* monoclinic Li2AlCl5 (space group P21, #4): r²SCAN+rVV10 maximum thickness-extensional electromechanical coupling k_t² 3.9 %, piezoelectric charge coefficient d33 along the direction of its maximum 13.5 pC/N, maximum longitudinal piezoelectric stress coefficient 0.21 C/m², largest thin-film transverse piezoelectric coefficient e31,f 0.25 C/m², piezoelectric voltage coefficient g33 along the direction of its maximum 254.0 mV m/N, largest ratio of the squared effective piezoelectric coefficient e31,f to the absolute permittivity 1.3 GPa
* K4P3H7 (space group R3): DFT (r2SCAN) maximum thickness-extensional electromechanical coupling k_t² 6.4 %, maximum longitudinal piezoelectric stress coefficient 0.28 C/m², largest thin-film transverse piezoelectric coefficient e31,f 0.17 C/m², largest ratio of the squared effective piezoelectric coefficient e31,f to the absolute permittivity 0.5 GPa, hydrostatic piezoelectric strain constant 8.6 pC/N
* orthorhombic Na2CdSiO4 (space group Pmn21, #31): DFT (r2SCAN) maximum thickness-extensional electromechanical coupling k_t² 10.1 %, piezoelectric charge coefficient d33 along the direction of its maximum 12.5 pC/N, maximum longitudinal piezoelectric stress coefficient 0.84 C/m², largest thin-film transverse piezoelectric coefficient e31,f 0.87 C/m², piezoelectric voltage coefficient g33 along the direction of its maximum 179.9 mV m/N, largest ratio of the squared effective piezoelectric coefficient e31,f to the absolute permittivity 12.8 GPa
* monoclinic RbVB2O6 (space group Cc, #9): DFT (r2SCAN) maximum thickness-extensional electromechanical coupling k_t² 7.3 %, piezoelectric charge coefficient d33 along the direction of its maximum 19.2 pC/N, maximum longitudinal piezoelectric stress coefficient 0.51 C/m², largest thin-film transverse piezoelectric coefficient e31,f 0.39 C/m², piezoelectric voltage coefficient g33 along the direction of its maximum 357.0 mV m/N, largest ratio of the squared effective piezoelectric coefficient e31,f to the absolute permittivity 3.1 GPa